monoclinic (P21/c) ZrO2 with Ti on 6.25% of the cation sites, clamped to the polar phase's (001) plane at +1% biaxial strain, in its own lowest orientation, one quasi-random Zr30Ti2O64 cell; r2SCAN+rVV10; effective CN of Ti 5.7; mean interatomic distance from Ti to its bonded neighbors 2.018 angstrom; effective CN of Zr 6.8; mean interatomic distance from Zr to its bonded neighbors 2.148 angstrom; effective CN of O 3.4; mean interatomic distance from O to its bonded neighbors 2.140 angstrom
Mo(110), with half a layer of O in threefold hollows (2×1), F atom (bonded to C, and to Mo of the surface; one of 3 alike) of intact adsorbed hexafluorobutadiene, coverage 0.89 per nm²; r2SCAN on r2SCAN+rVV10 geometries (remark: a bond of the surface opens); Bader charge on F in the ground state -0.65 e; final-state Bader charge of F, including the core-hole charge 0.01 e; change in adsorbate Bader electron population from the ground state to the core-hole state (overestimates electron transfer) 0.52; max–min spread in initial-state F 1s chemical shifts among like atoms 0.23 eV
SiH2Br/MoSi2(110) (tetragonal phase, Mo/Si-terminated); rev-vdW-DF2 (remark: some starts fell apart, so it may be short-lived); Bader charge on the adsorbate (net) -0.38 e; work function change upon adsorption at one adsorbate per 1.25 nm² 0.30 eV; highest-frequency harmonic mode of the adsorbate 2080 cm^-1
pristine TiN(100), surface Ti atom (bonded to 5 N, and to Cl of the adsorbate; 0.1 Å below the adsorbate-free surface's top heavy atom; one of 3 alike) beside intact adsorbed AlCl3, at a coverage of 0.86/nm²; RPBE ΔSCF on r2SCAN+rVV10 geometries (remark: its lab check passed, but had no case like this); Ti 2p3/2 binding energy shift relative to the substrate peak 0.04 eV
layered hexagonal (held flat) AlN with Sc on 50% of the cation sites, with the dopants filling adjacent basal planes in turn, stress-free, Al24Sc24N48 cell; r2SCAN+rVV10; unit-cell volume per cation site 23.20 Å^3; c/a 1.193
Cl at the coincidence interface of Rh(111) with O-terminated α-quartz SiO2(0001), most stable interstitial site, one solute atom per 0.81 nm², matched at 13:4 surface cells, rotated by 13.9°, SiO2 strained by -1.5% and -1.5%; r²SCAN (remark: not checked against measurements; an idealized interface, with no sites tried inside the SiO2; a lower, rearranged form isn't counted); solute binding energy relative to a substitutional site in bulk Rh, negative if bound -2.44 eV
monoclinic HfO2 (P21/c), N on O's site next to interstitial H, on the O site with 3 Hf neighbours at a mean 2.08 Å, net spin 1 μB at charge +1 and 0 μB at charge 0; HISS (remark: one charge is never the lowest (negative U); this method missed its lab check); (+/0) defect level above the top of the valence band 1.72 eV; donor ionization energy (+/0) 4.85 eV
a-InGaZnO (In:Ga:Zn = 5:1:6), Zn atom (bonded to 4 O; 3.66 Å from the defect) at interstitial H (charge +1; as a hydroxyl; nearest metals Zn at 2.5 Å, Zn at 2.6 Å, In at 2.6 Å, In at 2.6 Å and In at 2.8 Å); LAK on r2SCAN geometries (remark: such values missed their lab check; a learned potential made the glass; the sign means little, as η is near 1); ⁶⁷Zn NQCC (C_Q) -22.3 MHz